HSE06-D3(BJ)//r2SCAN+rVV10 run on otherwise H-covered Ge(001) with a (2×1) reconstruction, reaction GaCl3(g) → GaCl2* + Cl* (dissociative adsorption) at the two atoms of one dimer (bare Ge and bare Ge), A = 2.56 nm² per surface cell (remark: not checked against measurements) finished: energy change from the separated reactants to the product, at the best site located = -2.28 eV
r2SCAN+rVV10 run on vitreous Zr2Al2O7, reaction Al-O + HF → Al-F + H-O of one molecule with one Al-O bond, 3 typical bonds, averaged (remark: this method missed its lab check on reaction energies; a learned potential made the glass; the search is unsure in glasses with a metal; many such bonds gave no path; at some sites the attacked bond doesn't fully break; at some sites it includes a lasting rearrangement of the glass) finished: energy of the product minus that of the free molecule plus the empty glass = -0.51 eV
r2SCAN+rVV10 run on amorphous Al2O3 with 7.2 OH per nm², reaction O-H* + MoCl5 → O-MoCl4* + HCl, 1.11 nm² cell (remark: not checked against measurements; one patch of a glass that a learned potential made; other bonds change too; the slab has a lower form) finished: reaction energy from the separated reactants to the adsorbed products = -2.12 eV, ΔE_r for non-interacting reactants going to non-interacting products = -1.59 eV, ΔE_des (gaseous product) = 0.53 eV
RPBE//r2SCAN+rVV10 run on Si(111) with every top Si atom bearing a single H, etch step (*Si)3SiH + H2O2(g) → (*Si)3Si(OH) + H2O(g) (H2O2 replacing H), surface area of 1.15 nm² per cell (remark: not checked against measurements) finished: energy change of reaction, separated reactants to products after desorption = -3.87 eV
rev-vdW-DF2 run on elementary step CHCHCHCHC* → CHCHCHC* + CH* on NiAl(110) with mixed Al/Ni termination (remark: not checked against measurements) finished: ΔE_r (each adsorbed species calculated separately) = 0.46 eV
r2SCAN+rVV10 run on clean W(110) surface, reaction HfCl4 → HfCl3* + Cl* at a full inhibitor layer of ethanol (bound by EtOH → C2H5O* + ½ H2; 6.7 per nm²), less one molecule per cell,, A = 1.48 nm² per cell (remark: not checked against measurements; the inhibitors move aside, over an unknown barrier; the reference layer relaxed to a lower form) finished: reaction energy from the separated reactants to the adsorbed products = -1.87 eV
optB88-vdW//rev-vdW-DF2 run on hydrogen loss from adsorbed SiHI (SiHI* → SiI* + H*) on the Ni/Si-terminated NiSi(010) slab with bulk axes b < a < c (remark: not checked against measurements) finished: ΔE_r (each adsorbed species calculated separately) = -0.24 eV
optB88-vdW//r2SCAN+rVV10 run on bare Ru(0001), reaction triazole → C2H2N3* + H* (by N-H scission; triazole = 1,2,4-triazole), 1.01 nm² cell (remark: not checked against measurements) finished: reaction energy from the separated reactants to the adsorbed products = -2.15 eV
rev-vdW-DF2 run on the reaction SiH3Cl* → SiH3* + Cl* on Si-terminated C54-TiSi2(111) precovered with 10.3 Cl per nm², 1.36 nm² cell (remark: not checked against measurements; the surface itself rearranges; the layer rearranges into a lower form than its reference; the layer has a lower arrangement that the search missed; may include a further rebuilding of the surface) finished: ΔE_r (each adsorbed species calculated separately) = 0.75 eV
optB88-vdW//rev-vdW-DF2 run on reaction (Cp)* → cyclo[CCHCHCHCH]* + H* on Rh(111) precovered with 9.9 O per nm², in-plane cell area 1.01 nm² (remark: not checked against measurements; the layer rearranges into a higher form than its reference, and a lower one may exist; the search may have missed a lower arrangement of the layer) finished: ΔE_r (each adsorbed species calculated separately) = 1.26 eV
optB88-vdW//rev-vdW-DF2 run on the reaction CH3CH(CH3)NC(CH3)O* → CH3C(CH3)NC(CH3)O* + H* on Cu(111) (remark: not checked against measurements) finished: ΔE_r (each adsorbed species calculated separately) = 0.94 eV
HSE06-D3(BJ)//r2SCAN+rVV10 with a CCSD(T) cluster correction run on H-terminated Si(001)-(2×1), reaction H* + H* → H2(g) (recombinative desorption) at the two atoms of one dimer (Si-H and Sn-H), A = 2.36 nm² per surface cell (remark: not checked against measurements; the surface rearranged as it relaxed) finished: energy change of reaction, final state = separated products = 1.49 eV, E_rxn, adsorbed final state, no desorption = 1.42 eV, desorption energy of the volatile product = 0.07 eV
rev-vdW-DF2 on r2SCAN+rVV10 geometries run on organosilicate glass (SiCOH) with CH3/Si = 1 (Si22C22O33H66 model), reaction Si-O + H2O → Si-OH + H-O of one molecule with one Si-O bond, at a typical Si–O–Si linkage of 130°, breaking bond 1.63 Å, target Si bonded to 3 O and 1 C, leaving O to 2 Si (remark: the same calculation in r2SCAN+rVV10 missed its lab check on reaction energies; the glass is a bond-switching model) finished: energy of the product minus that of the free molecule plus the empty glass = 0.13 eV
RPBE//rev-vdW-DF2 run on decomposition of surface-bound CH3CO to surface-bound CH2CO and H on Ir(111) with 15.5 coadsorbed Zn atoms per nm², in-plane cell area 1.03 nm² (remark: not checked against measurements) finished: ΔE_r (each adsorbed species calculated separately) = 1.41 eV
rev-vdW-DF2//r2SCAN+rVV10 run on amorphous SiO2 film surface with an areal OH density of 4.1/nm², reaction O-H* + Ru(EtCp)(NC4H4) → O-Ru(NC4H4)* + EtCpH (Ru(EtCp)(NC4H4) = (ethylcyclopentadienyl)(pyrrolyl)ruthenium), A = 1.45 nm² per cell (remark: not checked against measurements; one patch of a glass that a learned potential made; the reference surface relaxed to a lower form; the slab has a lower form) finished: reaction energy from the separated reactants to the adsorbed products = 0.10 eV, ΔE_r for non-interacting reactants going to non-interacting products = 2.21 eV, ΔE_r for non-interacting reactants going to non-interacting products, with the surface annealed = 1.74 eV, ΔE_des (gaseous product) = 2.11 eV
rev-vdW-DF2//r2SCAN+rVV10 run on amorphous Ta2O5 film surface with an areal OH density of 4.7/nm², reaction O-H* + HfCl4 → O-HfCl3* + HCl, A = 1.27 nm² per cell (remark: not checked against measurements; one patch of a glass that a learned potential made; the slab has a lower form) finished: reaction energy from the separated reactants to the adsorbed products = -1.53 eV
RPBE//r2SCAN+rVV10 run on adsorbate-free TiN(100), etch step *NH2 + *NH → *N + NH3(g) (NH3 forming from NH2 and a neighbouring NH; once the site has reacted with 3 HCl), surface area of 1.16 nm² per cell (remark: not checked against measurements; its electronic state is in doubt; the initial surface has a lower form; the initial surface may have a lower form) finished: energy of reaction to the adsorbed products, desorption energy not included = -1.71 eV
rev-vdW-DF2 run on the reaction (CH3)3CNH2* → CH3C(CH3)CH3* + NH2* on N-terminated ε-TaN(10-11) (remark: not checked against measurements) finished: ΔE_r (each adsorbed species calculated separately) = -0.98 eV
rev-vdW-DF2 run on surface decomposition of CH3CH2CH2CH* to CH3CH2CH2C* + H* on the Al termination of Al3Ti(110) (remark: not checked against measurements) finished: ΔE_r (each adsorbed species calculated separately) = 0.19 eV
rev-vdW-DF2//r2SCAN+rVV10 run on Cu2O(100) slab with 5.6 bridge-bonded OH per nm² (native Cu oxide model), reaction C2H3O2* + H2 → AcOH + H* at a full inhibitor layer of acetic acid (bound by AcOH + OH* → C2H3O2* + H2O; 5.6 per nm²), A = 1.43 nm² per cell (remark: r2SCAN+rVV10 missed its lab check on layers' densities and losses; the reference surface relaxed to a lower form) finished: ΔE_r for non-interacting reactants going to non-interacting products = 0.42 eV
RPBE//rev-vdW-DF2 run on splitting of Al(CH3)3I* into Al(CH3)2I* and CH3* on the Al3Ta(110) surface with aluminum as the outermost layer (remark: this method puts whole depositions too far uphill) finished: ΔE_r (each adsorbed species calculated separately) = -0.39 eV
optB88-vdW//rev-vdW-DF2 run on the reaction SiFCH3* → SiCH3* + F* on Ru/Si-terminated CsCl-type RuSi(110) (remark: not checked against measurements) finished: ΔE_r (each adsorbed species calculated separately) = 0.64 eV
optB88-vdW//rev-vdW-DF2 run on surface reaction Al(CH3CH(CH2)CH3)3(ads) + Ti(CH3)Cl3(ads) → Al(CH3CH(CH2)CH3)3Cl(ads) + Ti(CH3)Cl2(ads) on Al-terminated γ-TiAl(110) (remark: this method puts whole depositions too far uphill) finished: ΔE_r (each adsorbed species calculated separately) = 0.11 eV
r2SCAN+rVV10//rev-vdW-DF2 run on the reaction Sc(Me-amd)Cp2* → ScCp2* + Me-amd* on Al/Sc-terminated Al3Sc(111), Me-amd: N,N'-dimethylacetamidinate (remark: this method puts whole depositions too far uphill) finished: ΔE_r (each adsorbed species calculated separately) = -0.51 eV